{"formula": "CsNa2Bi", "sg": "P-3m1", "case": "(10-11) surface, 8.9 Å film", "xc": "GGA-PBEsol", "surface energy [J/m²]": 0.28}
{"formula": "Cr5S8", "sg": "C2/m", "case": "P substituting for S (site 2 of 3), 1 in 16", "xc": "r2SCAN+rVV10", "remark": "not the ground state; doubtful: it includes the strain energy of another functional's geometry", "substitution energy [eV]": 1.95}
{"formula": "(110) ZrAu2Ga surface", "sg": "Fm-3m, cubic", "case": "7.0 Å thin film", "xc": "HSE", "remark": "doubtful: it includes the strain energy of another functional's geometry", "surface energy [J/m²]": 1.26}
{"formula": "TaAlCo2Cu2", "sg": "Imm2", "xc": "SCAN", "calculated band gap [eV]": 0.00}
{"formula": "Ta2Mo5C3N4", "sg": "P-6m2", "xc": "GGA-PBEsol", "density of states within about 0.4 eV of the Fermi level [states/eV per atom]": 0.408, "shear modulus (Hill average) [GPa]": 205.9, "Young's modulus (Hill average) [GPa]": 518.2, "elastic constant C11 [GPa]": 634.9, "elastic constant C12 [GPa]": 191.2, "elastic constant C13 [GPa]": 194.2}
{"formula": "CaCo2P2", "case": "(100) film, ≈8-Å-thick layer, indices in the ordered crystal's lattice basis", "xc": "mBEEF", "work function [eV]": 3.98}
{"formula": "Y2NiIn", "sg": "P4/mmm", "case": "(110) surface, 9.6 Å film", "xc": "GGA-PBEsol", "remark": "doubtful", "density of states within about 0.2 eV of the Fermi level [states/eV per atom]": 0.654}
{"formula": "Sr3Al2As4", "sg": "C2/c, monoclinic", "case": "lead incorporated on the aluminum sublattice (PbAl), 1 of 8 replaced", "xc": "r²SCAN", "calculated widest gap near the Fermi level [eV]": 0.558, "calculated gap between filled and empty levels [eV]": 0.149}
{"formula": "HfTaC2", "sg": "P4/nmm", "xc": "SG4", "remark": "doubtful: it includes the strain energy of another functional's geometry", "energy of formation [eV per atom]": -0.86}
{"formula": "CaH2F4", "sg": "Fddd, orthorhombic", "case": "neutral fluorine vacancy (VF), relative to the pure elements, supercell of 28 atoms", "xc": "LDA", "remark": "doubtful: it includes the strain energy of another functional's geometry", "defect formation energy [eV]": 6.89}
{"formula": "ordered GeS0.125Se0.75Te0.125", "sg": "Pm, monoclinic", "case": "gallium incorporated on the germanium sublattice (GaGe) (site 1 of 8), 1 of 16 replaced", "xc": "r2SCAN+rVV10", "calculated widest gap near the Fermi level [eV]": 0.335, "calculated gap between filled and empty levels [eV]": 0.000}
{"formula": "CaMg2Pt", "sg": "Pnma, orthorhombic", "case": "neutral calcium vacancy (VCa), relative to the pure elements, supercell of 32 atoms", "xc": "PET-OMAD-S (machine-learned potential)", "defect formation energy [eV]": 2.03}